Relaxed structures from a DFT study of these cases:
- a 2-atom Nb cluster on monolayer 1T-SnS2
- a single Nb adatom on monolayer 1T-SnS2
- a 3-atom Nb cluster on monolayer 1T-SnS2

They can include metastable forms and reference structures, such as a clean host or a free molecule. Learned potentials proposed many of the starting structures, and made any amorphous part.

A slab (NbS32Sn16, net moment 1 μB), relaxed in r2SCAN+rVV10:
49
Lattice="14.6212 0 0 7.3106 12.6623 0 0 0 21.4" pbc="T T F"
S 16.471 11.461 1.409
S 7.588 8.317 1.732
S 18.432 8.38 1.722
S 7.419 2.288 1.914
S 5.574 5.244 1.895
S 16.495 5.198 1.907
S 14.655 8.343 1.886
S 11.088 8.378 1.941
S 12.721 11.526 1.852
S 9.198 11.577 1.943
S 3.735 2.082 1.982
S 14.656 2.07 2.018
S 9.288 5.158 2.013
S 12.865 5.154 2.033
S 20.154 11.585 1.967
S 10.979 1.896 2.281
Sn 14.812 12.593 2.773
Sn 5.769 9.354 2.981
Sn 16.535 9.532 3.089
Sn 3.714 6.316 3.301
Sn 7.424 6.282 3.346
Sn 1.89 3.135 3.44
Sn 5.556 3.183 3.419
Sn 14.719 6.282 3.428
Sn 12.886 9.45 3.394
Sn 9.278 9.46 3.379
Sn 11.01 12.619 3.404
Sn 11.077 6.28 3.463
Sn 7.371 12.622 3.456
Sn 9.214 3.14 3.616
Sn 12.861 3.083 3.586
Sn 18.327 12.43 3.772
S 5.546 7.506 4.691
S 3.737 4.255 4.85
S 9.194 7.375 4.848
S 16.591 7.375 4.765
S 7.326 10.424 4.762
S 1.911 0.999 4.893
S 14.735 4.212 4.941
S 7.323 4.304 4.924
S 12.893 7.368 4.894
S 11.066 10.513 4.872
S 11.059 4.246 5.02
S 14.724 10.315 5.029
S 13 1.007 5.051
S 5.323 1.17 5.093
S 9.149 1.424 5.548
Nb 14.623 12.641 5.722
S 14.402 12.315 7.847

A slab (NbS32Sn16, net moment 2 μB), relaxed in r2SCAN+rVV10:
49
Lattice="14.6212 0 0 7.3106 12.6623 0 0 0 21.4" pbc="T T F"
S 10.848 2.042 1.886
S 14.738 2.043 1.883
S 12.794 5.411 1.883
S 3.676 2.11 1.996
S 7.292 2.11 1.999
S 5.483 5.276 2.004
S 9.131 5.279 2.012
S 16.455 5.279 2.011
S 7.31 8.441 2.002
S 18.276 8.442 2.004
S 10.956 8.459 1.995
S 14.631 8.46 1.996
S 9.149 11.59 1.994
S 12.795 11.608 1.991
S 16.439 11.591 2
S 20.103 11.6 2.012
Sn 12.793 3.165 2.861
Sn 1.884 3.164 3.469
Sn 5.483 3.172 3.474
Sn 9.084 3.164 3.474
Sn 3.668 6.339 3.482
Sn 7.298 6.339 3.483
Sn 10.939 6.381 3.469
Sn 14.647 6.38 3.469
Sn 5.483 9.482 3.483
Sn 9.133 9.494 3.471
Sn 12.793 9.511 3.47
Sn 16.454 9.494 3.475
Sn 7.34 12.615 3.469
Sn 18.248 12.616 3.474
Sn 10.978 12.655 3.47
Sn 14.609 12.656 3.474
S 1.819 1.06 4.937
S 5.482 1.061 4.942
S 9.146 1.06 4.942
S 12.793 7.377 4.937
S 10.96 10.549 4.94
S 14.625 10.548 4.943
S 3.689 4.221 4.953
S 7.276 4.221 4.955
S 5.483 7.387 4.962
S 9.122 7.417 4.952
S 16.465 7.415 4.953
S 7.329 10.523 4.952
S 18.26 10.522 4.955
S 12.793 0.82 5.138
S 10.762 4.338 5.138
S 14.826 4.339 5.137
Nb 12.795 3.167 5.533

A slab (NbS32Sn16, net moment 2 μB), relaxed in PBEsol:
49
Lattice="14.5828 0 0 7.2914 12.629 0 0 0 21.3437" pbc="T T F"
S 10.818 2.036 1.857
S 14.702 2.036 1.857
S 12.759 5.4 1.857
S 3.678 2.1 1.975
S 7.26 2.101 1.976
S 5.469 5.263 2.002
S 9.096 5.273 1.994
S 16.424 5.273 1.994
S 7.291 8.419 2.003
S 10.925 8.449 1.976
S 14.595 8.449 1.975
S 18.229 8.419 2.002
S 9.134 11.551 1.976
S 12.76 11.576 1.976
S 16.386 11.551 1.976
S 20.052 11.556 1.994
Sn 12.76 3.158 2.847
Sn 1.89 3.15 3.443
Sn 9.047 3.15 3.444
Sn 10.91 6.376 3.444
Sn 14.61 6.377 3.443
Sn 7.331 12.575 3.444
Sn 18.189 12.575 3.444
Sn 5.469 3.165 3.476
Sn 3.66 6.323 3.492
Sn 7.277 6.323 3.493
Sn 5.469 9.455 3.493
Sn 9.107 9.468 3.476
Sn 12.76 9.487 3.464
Sn 16.412 9.468 3.475
Sn 10.951 12.621 3.464
Sn 14.569 12.621 3.464
S 1.814 1.058 4.929
S 5.469 1.058 4.944
S 9.123 1.058 4.929
S 12.76 7.356 4.929
S 10.932 10.521 4.945
S 14.588 10.521 4.944
S 3.671 4.206 4.964
S 7.265 4.206 4.964
S 5.468 7.367 4.984
S 9.104 7.391 4.964
S 16.416 7.391 4.964
S 7.307 10.503 4.964
S 18.212 10.503 4.964
S 12.759 0.862 5.116
S 10.772 4.304 5.116
S 14.748 4.305 5.114
Nb 12.76 3.158 5.518

A slab (NbS32Sn16, net moment 2 μB), relaxed in rev-vdW-DF2:
49
Lattice="14.7316 0 0 7.3658 12.7579 0 0 0 21.5616" pbc="T T F"
S 10.931 2.059 1.88
S 14.849 2.058 1.879
S 12.89 5.452 1.879
S 3.715 2.122 1.996
S 7.335 2.123 1.998
S 5.524 5.316 2.02
S 9.193 5.324 2.022
S 16.587 5.324 2.021
S 7.365 8.505 2.021
S 11.036 8.534 1.997
S 14.744 8.535 1.996
S 18.415 8.505 2.02
S 9.226 11.67 1.997
S 12.89 11.695 1.994
S 16.554 11.67 1.997
S 20.256 11.678 2.022
Sn 12.89 3.19 2.862
Sn 1.913 3.179 3.483
Sn 5.524 3.197 3.506
Sn 9.137 3.18 3.485
Sn 3.699 6.388 3.523
Sn 7.35 6.388 3.523
Sn 11.021 6.445 3.484
Sn 14.759 6.446 3.483
Sn 5.524 9.55 3.523
Sn 9.2 9.565 3.506
Sn 12.89 9.586 3.494
Sn 16.58 9.565 3.506
Sn 7.41 12.702 3.484
Sn 11.064 12.749 3.494
Sn 14.717 12.749 3.494
Sn 18.371 12.702 3.485
S 1.84 1.064 4.979
S 5.524 1.069 4.985
S 9.209 1.064 4.98
S 3.715 4.252 5.009
S 7.333 4.252 5.01
S 5.524 7.442 5.026
S 12.89 7.439 4.979
S 9.191 7.471 5.009
S 16.588 7.47 5.009
S 7.382 10.604 5.009
S 11.044 10.629 4.985
S 14.736 10.629 4.986
S 18.398 10.604 5.01
S 12.89 0.881 5.191
S 10.89 4.344 5.192
S 14.891 4.345 5.189
Nb 12.891 3.191 5.563

A slab (NbS32Sn16, net moment 1 μB), relaxed in r2SCAN+rVV10:
49
Lattice="14.6212 0 0 7.3106 12.6623 0 0 0 21.4" pbc="T T F"
S 14.625 2.114 1.324
S 3.735 2.004 1.956
S 10.887 2.004 1.956
S 7.311 2.1 2.038
S 5.483 5.276 1.972
S 9.138 5.276 1.972
S 12.846 5.398 1.956
S 16.396 5.398 1.956
S 7.311 8.442 1.973
S 10.975 8.447 2.039
S 18.267 8.447 2.039
S 9.27 11.592 1.957
S 19.973 11.592 1.956
S 14.621 8.439 2.096
S 12.791 11.608 2.096
S 16.451 11.608 2.096
Sn 1.835 3.17 3.009
Sn 12.786 3.17 3.01
Sn 7.311 12.652 3.013
Sn 7.31 6.331 3.429
Sn 7.311 0.001 3.548
Sn 5.49 3.185 3.482
Sn 9.132 3.185 3.482
Sn 3.676 6.327 3.483
Sn 10.945 6.327 3.483
Sn 5.496 9.481 3.482
Sn 9.124 9.481 3.483
Sn 12.792 9.496 3.549
Sn 16.45 9.496 3.548
Sn 14.621 6.351 3.604
Sn 10.984 12.652 3.604
Sn 18.26 12.652 3.604
S 3.592 4.184 4.806
S 11.028 4.185 4.807
S 7.31 10.623 4.808
Nb 14.619 2.109 4.874
S 7.31 4.246 4.934
S 5.505 7.374 4.934
S 9.116 7.373 4.935
S 5.508 1.088 4.997
S 9.113 1.088 4.996
S 12.752 7.391 4.997
S 16.489 7.391 4.997
S 10.949 10.514 4.997
S 18.292 10.514 4.996
S 14.621 10.552 5.02
S 1.993 0.963 5.314
S 12.627 0.96 5.317
S 14.623 4.41 5.313

A slab (NbS32Sn16, net moment 1 μB), relaxed in PBEsol:
49
Lattice="14.5828 0 0 7.2914 12.629 0 0 0 21.3437" pbc="T T F"
S 14.586 2.108 1.333
S 3.733 1.994 1.941
S 10.85 1.992 1.942
S 12.812 5.392 1.942
S 16.354 5.393 1.94
S 9.253 11.557 1.941
S 19.911 11.558 1.943
S 7.291 2.099 2.023
S 5.473 5.265 1.961
S 9.11 5.265 1.962
S 7.291 8.414 1.961
S 10.941 8.421 2.024
S 18.224 8.422 2.023
S 14.583 8.415 2.068
S 12.755 11.58 2.068
S 16.412 11.581 2.069
Sn 1.834 3.164 2.998
Sn 12.749 3.163 2.999
Sn 7.291 12.616 3.001
Sn 7.291 6.314 3.433
Sn 7.292 0.001 3.532
Sn 5.475 3.18 3.478
Sn 9.107 3.179 3.478
Sn 3.668 6.309 3.479
Sn 10.914 6.309 3.48
Sn 5.484 9.454 3.479
Sn 9.098 9.455 3.478
Sn 12.759 9.471 3.531
Sn 16.407 9.472 3.531
Sn 14.583 6.341 3.59
Sn 10.96 12.616 3.591
Sn 18.206 12.616 3.595
S 3.573 4.168 4.808
S 11.009 4.168 4.809
S 7.291 10.607 4.809
Nb 14.582 2.104 4.857
S 7.291 4.233 4.942
S 5.489 7.355 4.943
S 9.093 7.355 4.943
S 5.495 1.085 4.994
S 9.086 1.085 4.996
S 12.719 7.374 4.995
S 16.447 7.375 4.995
S 10.923 10.485 4.995
S 14.583 10.524 5.011
S 18.243 10.483 4.996
S 1.98 0.96 5.292
S 12.601 0.96 5.296
S 14.581 4.393 5.29

A slab (NbS32Sn16, net moment 1 μB), relaxed in rev-vdW-DF2:
49
Lattice="14.7316 0 0 7.3658 12.7579 0 0 0 21.5616" pbc="T T F"
S 14.734 2.129 1.322
S 3.775 2.016 1.957
S 10.957 2.017 1.958
S 5.527 5.317 1.989
S 9.205 5.317 1.989
S 12.939 5.45 1.957
S 16.524 5.451 1.957
S 7.366 8.503 1.989
S 9.348 11.67 1.958
S 20.115 11.671 1.958
S 7.366 2.119 2.053
S 11.056 8.509 2.052
S 14.732 8.505 2.101
S 18.407 8.509 2.053
S 12.89 11.695 2.101
S 16.573 11.695 2.103
Sn 1.853 3.197 3.011
Sn 12.878 3.197 3.013
Sn 7.366 12.743 3.015
Sn 5.531 3.211 3.516
Sn 9.2 3.211 3.516
Sn 3.705 6.374 3.516
Sn 7.366 6.379 3.466
Sn 11.026 6.374 3.516
Sn 5.539 9.551 3.516
Sn 9.192 9.551 3.516
Sn 7.365 0.002 3.577
Sn 14.731 6.401 3.625
Sn 12.889 9.568 3.577
Sn 16.574 9.567 3.577
Sn 11.068 12.747 3.626
Sn 18.395 12.747 3.627
Nb 14.731 2.126 4.885
S 3.614 4.213 4.852
S 11.117 4.213 4.852
S 7.366 10.71 4.853
S 5.545 1.095 5.047
S 9.185 1.095 5.047
S 7.365 4.278 4.989
S 5.546 7.429 4.989
S 9.185 7.429 4.989
S 12.851 7.445 5.046
S 16.611 7.444 5.046
S 11.032 10.597 5.046
S 18.431 10.597 5.047
S 14.731 10.632 5.065
S 1.986 0.981 5.349
S 14.733 4.42 5.349
S 12.745 0.98 5.351

A slab (Nb2S32Sn16), relaxed in r2SCAN+rVV10:
50
Lattice="14.6212 0 0 7.3106 12.6623 0 0 0 21.4" pbc="T T F"
S 7.353 8.419 1.155
S 9.275 5.086 1.714
S 11.195 8.414 1.72
S 5.376 5.222 1.885
S 9.133 11.729 1.889
S 3.649 2.117 2.003
S 7.294 2.103 2.016
S 11.015 2.084 2.01
S 14.612 2.163 2.021
S 16.397 5.259 2.021
S 14.664 8.413 2.012
S 18.196 8.385 1.968
S 12.791 11.622 2.018
S 16.443 11.607 1.986
S 20.117 11.705 1.969
S 12.701 5.328 2.172
Sn 7.44 6.437 2.608
Sn 9.11 9.332 2.611
Sn 3.665 0.006 3.448
Sn 14.608 0.059 3.428
Sn 5.486 3.159 3.447
Sn 9.201 3.169 3.405
Sn 18.22 6.315 3.425
Sn 12.819 9.439 3.412
Sn 20.069 9.515 3.362
Sn 10.951 -0.001 3.482
Sn 12.781 3.195 3.548
Sn 16.443 3.171 3.486
Sn 14.588 6.328 3.548
Sn 16.439 9.507 3.485
Sn 14.638 12.652 3.486
Sn 10.81 6.418 3.696
S 1.842 1.015 4.923
S 5.473 1.063 4.944
S 9.137 1.076 4.925
S 3.697 4.233 4.922
S 14.601 10.543 4.927
S 18.211 10.588 4.926
S 12.82 1.032 4.958
S 10.953 4.126 5.024
S 7.407 4.204 4.984
S 14.662 4.198 5.005
S 12.865 7.441 5.026
S 16.481 7.374 4.958
S 11.029 10.479 4.991
S 5.469 7.349 5.16
S 7.331 10.587 5.163
Nb 7.576 6.571 5.382
Nb 9.062 9.157 5.386
S 8.835 7.565 7.093

A slab (Nb2S32Sn16), relaxed in r2SCAN+rVV10:
50
Lattice="14.6212 0 0 7.3106 12.6623 0 0 0 21.4" pbc="T T F"
S 12.896 11.836 0.765
S 3.426 2.349 1.531
S 7.572 2.296 1.602
S 8.993 11.438 1.84
S 16.652 11.518 1.875
S 5.471 5.172 2.048
S 9.201 5.353 2.02
S 16.361 5.402 2.025
S 7.3 8.383 2.004
S 18.271 8.404 1.985
S 20.142 11.62 1.978
S 11.043 2.138 2.065
S 14.604 2.126 2.069
S 12.795 5.373 2.128
Sn 3.833 0.035 2.227
S 10.942 8.528 2.18
S 14.523 8.671 2.239
Sn 7.176 0.028 2.419
Sn 11.033 0.007 3.442
Sn 1.883 3.214 3.366
Sn 9.12 3.216 3.39
Sn 5.484 9.465 3.409
Sn 7.37 12.645 3.445
Sn 5.489 2.958 3.488
Sn 3.667 6.279 3.478
Sn 7.266 6.25 3.483
Sn 16.535 9.487 3.486
Sn 12.818 3.209 3.586
Sn 10.951 6.367 3.605
Sn 14.595 6.418 3.61
Sn 9.047 9.417 3.551
Sn 12.648 9.728 3.707
S 2.07 0.986 4.849
S 3.589 4.214 4.929
S 7.372 4.197 4.946
S 5.459 7.391 4.931
S 7.253 10.552 4.924
S 18.326 10.573 4.912
S 12.846 1.018 4.97
S 9.092 1.114 4.957
S 10.947 4.213 4.99
S 14.676 4.22 4.978
S 9.026 7.325 5.003
S 16.507 7.416 4.982
Nb 11.371 12.223 4.971
S 12.754 7.517 5.069
Nb 14.371 12.518 5.223
S 14.968 10.38 5.545
S 10.456 10.259 5.683
S 5.366 0.531 6.657

A slab (Nb2S32Sn16), relaxed in PBEsol:
50
Lattice="14.5828 0 0 7.2914 12.629 0 0 0 21.3437" pbc="T T F"
S 7.262 8.437 1.218
S 9.278 5.096 1.708
S 11.161 8.359 1.712
S 5.363 5.201 1.863
S 9.115 11.698 1.864
S 3.642 2.108 1.979
S 7.281 2.092 1.997
S 10.991 2.077 1.994
S 14.569 2.16 1.996
S 16.351 5.247 1.996
S 14.632 8.385 1.995
S 18.155 8.37 1.953
S 12.764 11.591 1.998
S 16.405 11.577 1.978
S 20.058 11.664 1.953
S 12.657 5.321 2.16
Sn 7.421 6.41 2.624
Sn 9.095 9.312 2.628
Sn 20.022 9.488 3.348
Sn 3.658 0.005 3.432
Sn 14.573 0.062 3.405
Sn 5.472 3.145 3.432
Sn 9.181 3.162 3.397
Sn 18.17 6.293 3.405
Sn 12.787 9.411 3.399
Sn 10.922 0 3.483
Sn 12.746 3.19 3.538
Sn 16.402 3.16 3.469
Sn 14.547 6.31 3.539
Sn 16.397 9.485 3.484
Sn 14.602 12.617 3.484
Sn 10.771 6.408 3.7
S 1.835 1.009 4.916
S 5.456 1.06 4.944
S 9.114 1.078 4.932
S 3.691 4.221 4.915
S 14.56 10.512 4.933
S 18.163 10.562 4.933
S 12.792 1.028 4.952
S 10.925 4.119 5.029
S 7.386 4.215 4.98
S 14.63 4.182 4.999
S 12.83 7.421 5.029
S 16.442 7.352 4.952
S 10.981 10.443 4.983
S 5.483 7.349 5.106
S 7.31 10.523 5.108
Nb 7.569 6.549 5.376
Nb 9.05 9.121 5.38
S 8.805 7.548 7.091

A slab (Nb2S32Sn16), relaxed in rev-vdW-DF2:
50
Lattice="14.7316 0 0 7.3658 12.7579 0 0 0 21.5616" pbc="T T F"
S 7.41 8.481 1.16
S 9.346 5.122 1.723
S 11.285 8.482 1.726
S 5.415 5.254 1.887
S 9.206 11.821 1.887
S 3.677 2.13 2.005
S 7.346 2.118 2.04
S 11.097 2.097 2.022
S 14.715 2.192 2.01
S 16.507 5.298 2.01
S 18.319 8.443 1.957
S 14.78 8.477 2.024
S 12.886 11.716 2.041
S 16.563 11.701 2.002
S 20.263 11.809 1.958
S 12.792 5.372 2.181
Sn 7.498 6.48 2.635
Sn 9.185 9.404 2.637
Sn 14.714 0.076 3.419
Sn 9.279 3.195 3.441
Sn 18.34 6.357 3.419
Sn 12.92 9.503 3.443
Sn 20.244 9.575 3.35
Sn 3.689 0.012 3.474
Sn 5.519 3.179 3.473
Sn 16.562 3.196 3.496
Sn 16.569 9.584 3.515
Sn 14.749 12.748 3.534
Sn 18.4 12.754 3.516
Sn 12.874 3.223 3.574
Sn 14.694 6.376 3.575
Sn 10.896 6.466 3.735
S 1.844 1.024 4.957
S 12.93 1.036 4.994
S 5.501 1.077 5.003
S 9.208 1.086 4.983
S 14.779 4.224 5.045
S 3.72 4.271 4.957
S 16.617 7.422 4.994
S 14.712 10.619 4.984
S 18.353 10.667 4.968
S 11.046 4.147 5.085
S 7.471 4.262 5.054
S 12.978 7.496 5.086
S 11.094 10.538 5.057
S 5.515 7.405 5.237
S 7.39 10.66 5.238
Nb 7.612 6.614 5.424
Nb 9.126 9.243 5.426
S 8.905 7.619 7.112

A slab (Nb3S32Sn16, net moment 1 μB), relaxed in r2SCAN+rVV10:
51
Lattice="14.6212 0 0 7.3106 12.6623 0 0 0 21.4" pbc="T T F"
Sn 8.795 9.319 0.57
Sn 13.27 9.353 0.554
S 11.045 8.182 0.85
S 12.93 11.859 0.875
S 9.035 11.802 1.049
S 3.662 2.403 1.717
S 14.533 2.171 1.915
S 5.511 5.421 2.021
S 16.341 5.668 2.014
S 7.278 2.136 2.093
S 10.931 2.106 2.064
S 9.069 5.406 2.115
S 16.497 11.486 2.089
S 12.95 5.361 2.163
S 18.39 8.512 2.23
S 20.145 11.54 2.34
Sn 11.017 12.513 2.258
Sn 16.379 3.414 3.004
S 7.962 8.737 3.176
S 14.056 8.794 3.186
Sn 11.04 6.577 3.259
Sn 14.463 12.527 3.36
Sn 5.448 3.19 3.456
S 10.994 10.062 3.549
Sn 0.142 0.027 3.584
Sn 10.941 0.043 3.64
Sn 9.162 3.171 3.599
Sn 12.762 3.165 3.55
Sn 7.22 6.3 3.581
Sn 18.29 6.388 3.573
Sn 16.556 9.466 3.591
Sn 14.604 6.287 3.932
Sn 20.135 9.592 4.085
S 3.524 4.192 4.775
S 14.842 3.924 4.934
S 10.957 4.347 4.908
S 9.043 1.053 4.968
S 12.769 1.118 5.032
S 7.299 4.268 5.02
S 16.562 7.421 5.145
Nb 11.658 11.895 5.069
S 5.098 1.442 5.245
S 5.469 7.191 5.187
Nb 12.177 8.746 5.178
Nb 9.192 9.962 5.152
S 17.996 10.625 5.233
S 6.989 10.572 5.832
S 13.126 6.714 5.872
S 13.132 10.51 6.345
S 10.11 8.264 6.402
S 9.824 11.94 6.428

A slab (Nb3S32Sn16, net moment 1 μB), relaxed in PBEsol:
51
Lattice="14.5828 0 0 7.2914 12.629 0 0 0 21.3437" pbc="T T F"
Sn 8.806 9.315 0.579
Sn 13.256 9.347 0.61
S 11.038 8.153 0.862
S 12.926 11.863 0.887
S 9.008 11.811 1.037
S 3.671 2.424 1.681
S 14.517 2.132 1.927
S 5.502 5.406 2.006
S 16.298 5.649 1.998
S 7.28 2.122 2.076
S 10.913 2.1 2.063
S 12.918 5.322 2.146
S 9.057 5.408 2.123
S 16.432 11.442 2.083
S 18.319 8.487 2.217
Sn 10.995 12.532 2.246
S 20.061 11.51 2.288
Sn 16.345 3.404 3.009
S 7.963 8.752 3.152
S 13.952 8.784 3.223
Sn 11.04 6.566 3.275
Sn 5.452 3.193 3.429
Sn 14.402 12.49 3.352
S 10.962 10.053 3.487
Sn 7.446 12.585 3.529
Sn 10.913 0.037 3.636
Sn 12.743 3.139 3.562
Sn 9.149 3.166 3.603
Sn 7.203 6.282 3.587
Sn 18.237 6.362 3.568
Sn 16.501 9.438 3.605
Sn 14.563 6.261 3.918
Sn 20.066 9.557 4.047
S 3.514 4.157 4.776
S 14.808 3.912 4.948
S 10.948 4.352 4.918
S 9.021 1.045 4.968
S 12.764 1.081 5.027
S 7.274 4.242 5.025
Nb 11.626 11.863 5.026
Nb 12.123 8.75 5.142
Nb 9.147 9.92 5.083
S 5.054 1.434 5.223
S 5.448 7.148 5.189
S 16.518 7.4 5.156
S 17.949 10.596 5.236
S 13.041 6.72 5.841
S 6.989 10.51 5.823
S 10.061 8.232 6.335
S 13.06 10.501 6.332
S 9.761 11.931 6.322

A slab (Nb3S32Sn16, net moment 1 μB), relaxed in rev-vdW-DF2:
51
Lattice="14.7316 0 0 7.3658 12.7579 0 0 0 21.5616" pbc="T T F"
Sn 8.901 9.398 0.613
Sn 13.403 9.436 0.605
S 11.165 8.253 0.888
S 13.033 11.98 0.856
S 9.104 11.927 1.054
S 3.709 2.456 1.672
S 14.661 2.149 1.962
S 5.568 5.49 2.026
S 16.459 5.682 2.028
S 11.024 2.147 2.085
S 7.357 2.167 2.057
S 16.605 11.546 2.062
S 13.034 5.377 2.201
S 9.148 5.475 2.16
S 18.427 8.54 2.207
Sn 11.113 12.675 2.249
S 20.234 11.668 2.264
Sn 16.509 3.428 3.044
S 8.134 8.836 3.249
Sn 11.135 6.628 3.341
S 14.086 8.88 3.275
Sn 14.564 12.61 3.3
Sn 5.517 3.247 3.412
Sn 7.484 12.707 3.528
Sn 9.242 3.196 3.638
Sn 12.859 3.168 3.626
Sn 18.414 6.427 3.602
Sn 16.661 9.531 3.633
S 11.082 10.187 3.589
Sn 11.015 0.032 3.65
Sn 7.271 6.345 3.662
Sn 14.713 6.316 3.979
Sn 20.268 9.641 4.08
S 3.557 4.166 4.803
S 9.102 1.048 4.982
S 14.95 3.944 5.011
S 11.046 4.383 4.994
S 12.867 1.082 5.08
S 7.349 4.261 5.066
Nb 11.774 12.05 5.076
S 16.686 7.454 5.214
Nb 12.275 8.855 5.238
Nb 9.196 10.02 5.2
S 5.224 1.441 5.259
S 5.476 7.148 5.265
S 18.078 10.719 5.276
S 13.201 6.838 5.948
S 7.083 10.524 5.989
S 9.874 12.146 6.31
S 13.221 10.65 6.378
S 10.189 8.359 6.454
